Within r2SCAN+rVV10 and r2SCAN, Cd5Se4S (space group P3m1) (remark: signs depend on the cell's orientation) is found to have a piezoelectric stress coefficient e15 of 0.16 C m⁻², a piezoelectric stress coefficient e22 of -0.02 C m⁻², a piezoelectric stress coefficient e31 of 0.20 C m⁻² and a piezoelectric stress coefficient e33 of -0.37 C m⁻².
Within r2SCAN, LaPdAg2 (space group Cmcm) is found to have an a-axis plasma energy of 4.1 eV, a b-axis plasma energy of 2.4 eV and a Drude plasma energy ħω_p in the c direction of 4.2 eV.
ZnSnSbAs (space group R3m) was studied in r2SCAN and r2SCAN+rVV10, where its high-frequency dielectric constant ε∞ equals 15.5, its ionic contribution to the dielectric constant equals 2.41, its index of refraction equals 3.94, its double refraction equals 0.023, its below-gap reflectance equals 0.354 and its electronic polarizability volume equals 22.0 Å³ per formula unit.
Within r2SCAN with spin–orbit coupling, trigonal Bi4GeTe6S (space group #164) (remark: The undoped crystal's own electrons and holes change the coefficient by 10 μV/K or more up to 10¹⁹ per cm³ at 300 K, up to 10²⁰ at 600 K and up to 10²⁰ at 900 K, and the second set's often at heavier doping and lower temperature too. Those values, of which some even have their sign reversed, hang on the gap, and on giving electrons and holes the same relaxation time. r2SCAN usually makes a gap too narrow. HSE06 gives these bands a gap of 0.07 eV) is found to have a ratio of electrical conductivity to relaxation time at 300 K without doping of 0.51 ×10¹⁸ per Ω m s, a ratio of electrical conductivity to relaxation time at 600 K without doping of 1.7 ×10¹⁸ per Ω m s and a ratio of electrical conductivity to relaxation time at 900 K without doping of 3.4 ×10¹⁸ per Ω m s.
Within r2SCAN, tetragonal Na2PtH4 (space group #139) is found to have an electron polaron coupling constant α of 2.41, an Eb (electron polaron) of 81 meV, an electron polaron effective mass of 0.91 m_0, a Fröhlich coupling constant α for holes of 6.28 and an effective longitudinal optical phonon frequency of 32 meV.
Within r2SCAN, Ca3In2O6 (space group Pmc21) is found to have a NLO coefficient d_powder of 0.32 pm/V, a d_max for E(2ω) ∥ E(ω) of 0.78 pm/V and a Miller's ratio of 0.013 pm/V.
Within r2SCAN with spin–orbit coupling, hole carriers in monoclinic KNaTiO3 (space group #15) is found to have a thermoelectric power at 300 K and a carrier density of 1e+18 cm⁻³ of 664 uV/K, a thermoelectric power at 300 K and a carrier density of 1e+19 cm⁻³ of 466 uV/K, a thermoelectric power at 300 K and a carrier density of 1e+20 cm⁻³ of 270 uV/K and a thermoelectric power at 300 K and a carrier density of 1e+21 cm⁻³ of 99 uV/K.
Within r2SCAN, cubic Ru3Sn7 (space group #229) (at 300 K) is found to have a wavenumber below which vibrational modes carry 50% of the heat current of 41 cm⁻¹ and a wavenumber below which vibrational modes carry 90% of the heat current of 94 cm⁻¹.